Sc2Y2AlN5 [R3m, #160] | r²SCAN+rVV10 (remark: doubtful: it includes the strain energy of another functional's geometry) | enthalpy of formation -1.92 eV per atom
Mn3Ni3Sn2 [Amm2, #38] | GGA-PBEsol | enthalpy of formation -0.03 eV per atom
Zr5VC4 [P-3m1, #164] | GGA-PBE (remark: doubtful: it includes the strain energy of another functional's geometry) | enthalpy of formation -0.64 eV per atom
Ti2TaVSi4 [Pmmm] | r²SCAN | enthalpy of formation -0.40 eV per atom
YSc4InN6 [Cm, #8] | PET-OMAD-S (machine-learned potential) | enthalpy of formation -1.65 eV per atom
TaNbO5 [Pmc21, #26] | LAK (remark: doubtful: it includes the strain energy of another functional's geometry) | enthalpy of formation -2.93 eV per atom
BaPb2Sn3O9 [P4/mmm, #123] | GGA-PBEsol | enthalpy of formation -1.75 eV per atom
SrCa3O4 [R-3m] | SevenNet-l3i5+D3(BJ) (machine-learned potential) | enthalpy of formation -3.03 eV per atom
Pb2HfRuO6 [I4/m] | DFT-LDA (remark: doubtful: it includes the strain energy of another functional's geometry) | enthalpy of formation -2.17 eV per atom
Hf4VC5 [R-3m, #166] | PET-OMAD-S (machine-learned potential) | enthalpy of formation -0.88 eV per atom
HfCo2Si2 [I4/mmm, #139] | r²SCAN (remark: doubtful: it includes the strain energy of another functional's geometry) | enthalpy of formation -0.71 eV per atom
SnGeTe2, 2D form | rev-vdW-DF2 | enthalpy of formation -0.09 eV per atom
NbCo [P-6m2, #187] | GGA-PBEsol | enthalpy of formation 0.18 eV per atom
TaVN2 [Imm2, #44] | AM05 (remark: doubtful: it includes the strain energy of another functional's geometry) | enthalpy of formation -1.25 eV per atom
Mn3RhN [Pm-3m, #221] | PET-OMat-S (machine-learned potential) | enthalpy of formation -0.30 eV per atom
V6CN2 [P312, #149] | DFT-LDA | enthalpy of formation -1.03 eV per atom
CuAuClI [Pmm2, #25] | PBE+D3(BJ) | enthalpy of formation -0.11 eV per atom
In5P2As2Sb [R3m, #160] | GGA-PBE (remark: doubtful: it includes the strain energy of another functional's geometry) | enthalpy of formation -0.15 eV per atom
HfNbSi2O8 [P2, #3] | LAK (remark: doubtful: it includes the strain energy of another functional's geometry) | enthalpy of formation -2.86 eV per atom
CuPbSTe [R3m] | PET-OMat-S (machine-learned potential) (remark: doubtful: it includes the strain energy of another functional's geometry) | enthalpy of formation -0.07 eV per atom
β-TaRu | GGA-PBEsol | enthalpy of formation -0.24 eV per atom
MgFe2B2 [I4/mmm, #139] | GGA-PBE (remark: not the ground state) | enthalpy of formation -0.19 eV per atom
HfGeSiO6 [P2, #3] | r²SCAN | enthalpy of formation -2.77 eV per atom
K2TaNbO6 [P4/mmm, #123] | GGA-PBEsol | enthalpy of formation -2.70 eV per atom